Calculated properties

Q: What does HSE give for CsCa4Ta4VO16 (P21/c)?
A: The calculated band gap is 1.39 eV.